Calculated properties

crystal & symmetry & functional & result \\
\hline
rhombohedral BiPb2I & R-3m & DFT-r2SCAN & shear modulus (Hill average) 16.18 GPa; Young's modulus (Hill average) 41.44 GPa; elastic constant C11 55.91 GPa; elastic constant C12 19.60 GPa; elastic constant C13 23.01 GPa; elastic constant C33 41.79 GPa \\
monoclinic In3AlS2Se4 & Cm & PET-MAD-S 1.6 (machine-learned potential) & shear modulus (Hill average) 10.63 GPa; Young's modulus (Hill average) 27.30 GPa; Poisson's ratio (Hill average) 0.284; longitudinal speed of sound in a polycrystal 3.009 km/s; transverse speed of sound in a polycrystal 1.652 km/s; elastic Debye temperature 172.6 K \\
rhombohedral ThSrI6 & R-3 & DFT-PBEsol & shear modulus (Hill average) 5.66 GPa; Young's modulus (Hill average) 14.55 GPa; elastic constant C11 18.15 GPa; elastic constant C12 6.84 GPa; elastic constant C13 8.42 GPa \\
tetragonal CdMgSi2P4 & I-4 & PET-OMAD-S (machine-learned potential) & shear modulus (Hill average) 29.06 GPa; Young's modulus (Hill average) 77.53 GPa; highest zone-centre vibration of the computed cell 474.0 cm⁻¹; energy of mixing from MgSiP2 and CdSiP2 in the I-42d structure -1.235 meV/atom; Poisson's ratio (Hill average) 0.334; longitudinal speed of sound in a polycrystal 6.073 km/s \\
monoclinic KRbO2 & C2/c & DFT-PBEsol & shear modulus (Hill average) 13.69 GPa; Young's modulus (Hill average) 36.07 GPa; highest zone-centre vibration of the computed cell 843.5 cm⁻¹; Poisson's ratio (Hill average) 0.317; longitudinal speed of sound in a polycrystal 3.972 km/s; transverse speed of sound in a polycrystal 2.057 km/s \\
trigonal YCdCsF6 & P312 & DFT-PBEsol & shear modulus (Hill average) 8.83 GPa; Young's modulus (Hill average) 23.60 GPa; elastic constant C11 51.16 GPa; elastic constant C12 32.51 GPa; elastic constant C13 15.31 GPa \\
orthorhombic YSrBa2 & Pmmm & PET-MAD-S 1.6 (machine-learned potential) & shear modulus (Hill average) 6.46 GPa; Young's modulus (Hill average) 16.79 GPa; Poisson's ratio (Hill average) 0.300; longitudinal speed of sound in a polycrystal 2.436 km/s; transverse speed of sound in a polycrystal 1.302 km/s; elastic Debye temperature 118.2 K \\
cubic HfMg6O8 & Fm-3m & DFT-PBEsol & shear modulus (Hill average) 93.56 GPa; Young's modulus (Hill average) 226.7 GPa; elastic constant C11 221.7 GPa; elastic constant C12 85.54 GPa; elastic constant C44 115.8 GPa \\
Li2GaScO4 & I-4 & MACE-MPA-0 (machine-learned potential) & shear modulus (Hill average) 40.45 GPa; Young's modulus (Hill average) 104.6 GPa; elastic constant C11 106.0 GPa; elastic constant C12 63.86 GPa; elastic constant C13 73.96 GPa; elastic constant C33 135.8 GPa \\
tetragonal SnMg4Ca4Ge3 & I4mm & DFT-PBEsol & shear modulus (Hill average) 32.73 GPa; Young's modulus (Hill average) 79.49 GPa; highest zone-centre vibration of the computed cell 301.1 cm⁻¹; energy of mixing from CaMgSn and CaMgGe in the P4/nmm structure 10.36 meV/atom; Poisson's ratio (Hill average) 0.214; longitudinal speed of sound in a polycrystal 5.140 km/s \\
monoclinic Rb2CN2 & C2/m & PET-OMat-S (machine-learned potential) & shear modulus (Hill average) 11.68 GPa; Young's modulus (Hill average) 30.19 GPa; Poisson's ratio (Hill average) 0.292; longitudinal speed of sound in a polycrystal 3.499 km/s; transverse speed of sound in a polycrystal 1.897 km/s; elastic Debye temperature 226.4 K \\
Cd5ZnS4Se2 & Cm & Stillinger-Weber (force field) & shear modulus (Hill average) 37.16 GPa; Young's modulus (Hill average) 92.88 GPa; Poisson's ratio (Hill average) 0.250; longitudinal speed of sound in a polycrystal 4.681 km/s; transverse speed of sound in a polycrystal 2.704 km/s; elastic Debye temperature 306.1 K \\
tetragonal Al6PtNiRh4 & I4/mmm & SevenNet-0 (machine-learned potential) & shear modulus (Hill average) 30.39 GPa; Young's modulus (Hill average) 86.51 GPa; highest zone-centre vibration of the computed cell 340.3 cm⁻¹; energy of mixing from Rh2NiAl3 and Rh2PtAl3 in the P4/mmm structure -8.650 meV/atom; Poisson's ratio (Hill average) 0.423; longitudinal speed of sound in a polycrystal 5.205 km/s \\
orthorhombic PbCdNa2S2Se2 & Fmm2 & DFT-PBEsol & shear modulus (Hill average) 5.77 GPa; Young's modulus (Hill average) 16.30 GPa; Poisson's ratio (Hill average) 0.412; longitudinal speed of sound in a polycrystal 3.040 km/s; transverse speed of sound in a polycrystal 1.173 km/s \\
monoclinic Nb2SrO6 & C2/m & DFT-PBEsol & shear modulus (Hill average) 45.89 GPa; Young's modulus (Hill average) 118.5 GPa; Poisson's ratio (Hill average) 0.292; longitudinal speed of sound in a polycrystal 5.768 km/s; transverse speed of sound in a polycrystal 3.128 km/s \\
tetragonal Au3K2Cs & P4/mmm & DFT-PBEsol & shear modulus (Hill average) 8.15 GPa; Young's modulus (Hill average) 21.20 GPa; elastic constant C11 26.04 GPa; elastic constant C12 13.57 GPa; elastic constant C13 15.40 GPa; elastic constant C33 19.85 GPa \\
orthorhombic BaHN & Pnma & PET-MAD-S 1.6 (machine-learned potential) & shear modulus (Hill average) 25.02 GPa; Young's modulus (Hill average) 58.41 GPa; Poisson's ratio (Hill average) 0.168; longitudinal speed of sound in a polycrystal 3.614 km/s; transverse speed of sound in a polycrystal 2.284 km/s; elastic Debye temperature 287.7 K \\
trigonal Hg2SSe & P3m1 & Stillinger-Weber (force field) & shear modulus (Hill average) 21.30 GPa; Young's modulus (Hill average) 57.09 GPa; energy relative to the I-42d structure 3.59 meV/atom; Poisson's ratio (Hill average) 0.340; longitudinal speed of sound in a polycrystal 3.313 km/s; transverse speed of sound in a polycrystal 1.631 km/s \\
orthorhombic AgRhMo2 & Pmmm & PET-OMat-S (machine-learned potential) & shear modulus (Hill average) 88.55 GPa; Young's modulus (Hill average) 229.9 GPa; Poisson's ratio (Hill average) 0.298; longitudinal speed of sound in a polycrystal 5.358 km/s; transverse speed of sound in a polycrystal 2.872 km/s; elastic Debye temperature 382.4 K \\
tetragonal Mo3WTa2 & P4/mmm & PET-OMat-S (machine-learned potential) & shear modulus (Hill average) 87.33 GPa; Young's modulus (Hill average) 233.7 GPa; elastic constant C11 397.5 GPa; elastic constant C12 163.4 GPa; elastic constant C13 162.1 GPa; elastic constant C33 391.2 GPa \\
monoclinic TiBaS3 & C2/m & PET-OMAD-S (machine-learned potential) & shear modulus (Hill average) 11.44 GPa; Young's modulus (Hill average) 31.61 GPa; Poisson's ratio (Hill average) 0.382; longitudinal speed of sound in a polycrystal 3.753 km/s; transverse speed of sound in a polycrystal 1.640 km/s; elastic Debye temperature 196.9 K \\
trigonal In6PAs5 & P3m1 & DFT-PBEsol & shear modulus (Hill average) 26.06 GPa; Young's modulus (Hill average) 67.83 GPa; elastic constant C11 94.31 GPa; elastic constant C12 43.05 GPa; elastic constant C13 31.44 GPa; elastic constant C33 111.3 GPa \\
MgGeN2 & I-42d & MACE-MPA-0 (machine-learned potential) & shear modulus (Hill average) 79.04 GPa; Young's modulus (Hill average) 201.0 GPa; elastic constant C11 221.9 GPa; elastic constant C12 106.4 GPa; elastic constant C13 123.7 GPa; elastic constant C33 172.5 GPa \\
rhombohedral YInTe2 & R3m & MACE-MPA-0 (machine-learned potential) & shear modulus (Hill average) 17.21 GPa; Young's modulus (Hill average) 42.40 GPa; elastic constant C11 50.61 GPa; elastic constant C12 15.28 GPa; elastic constant C13 13.42 GPa; elastic constant C33 51.82 GPa \\
tetragonal Al5Rh3 & P4mm & PET-OMat-S (machine-learned potential) & shear modulus (Hill average) 38.10 GPa; Young's modulus (Hill average) 103.4 GPa; elastic constant C11 207.5 GPa; elastic constant C12 58.79 GPa; elastic constant C13 89.06 GPa; elastic constant C33 193.2 GPa \\
monoclinic KRbS5 & Cm & DFT-r2SCAN & shear modulus (Hill average) 3.65 GPa; Young's modulus (Hill average) 9.53 GPa; Poisson's ratio (Hill average) 0.307; longitudinal speed of sound in a polycrystal 2.454 km/s; transverse speed of sound in a polycrystal 1.296 km/s \\
triclinic CaB2SiS6 & P1 & MACE-MPA-0 (machine-learned potential) & shear modulus (Hill average) 24.03 GPa; Young's modulus (Hill average) 59.14 GPa; Poisson's ratio (Hill average) 0.231; longitudinal speed of sound in a polycrystal 5.218 km/s; transverse speed of sound in a polycrystal 3.088 km/s; elastic Debye temperature 384.4 K \\
monoclinic FeMn2CrHf2 & C2/m & MACE-MPA-0 (machine-learned potential) & shear modulus (Hill average) 61.51 GPa; Young's modulus (Hill average) 164.8 GPa; Poisson's ratio (Hill average) 0.340; longitudinal speed of sound in a polycrystal 4.809 km/s; transverse speed of sound in a polycrystal 2.368 km/s; elastic Debye temperature 324.6 K \\
CdNbPd2 & P4/mmm & SevenNet-0 (machine-learned potential) & shear modulus (Hill average) 24.81 GPa; Young's modulus (Hill average) 70.25 GPa; elastic constant C11 146.9 GPa; elastic constant C12 123.8 GPa; elastic constant C13 139.0 GPa; elastic constant C33 187.1 GPa \\
tetragonal Al2CdO4 & P-42m & DFT-PBEsol & shear modulus (Hill average) 37.53 GPa; Young's modulus (Hill average) 101.0 GPa; elastic constant C11 135.5 GPa; elastic constant C12 110.1 GPa; elastic constant C13 79.76 GPa \\
orthorhombic Ga5PAs2Sb2 & Imm2 & DFT-PBEsol & shear modulus (Hill average) 37.85 GPa; Young's modulus (Hill average) 94.59 GPa; Poisson's ratio (Hill average) 0.249; Vickers hardness (empirical estimate) 5.716 GPa; longitudinal speed of sound in a polycrystal 4.638 km/s; transverse speed of sound in a polycrystal 2.680 km/s \\
orthorhombic Zn4TiHf & Pmmm & SevenNet-l3i5 (machine-learned potential) & shear modulus (Hill average) 36.73 GPa; Young's modulus (Hill average) 100.4 GPa; Poisson's ratio (Hill average) 0.367; longitudinal speed of sound in a polycrystal 4.576 km/s; transverse speed of sound in a polycrystal 2.100 km/s; elastic Debye temperature 278.4 K \\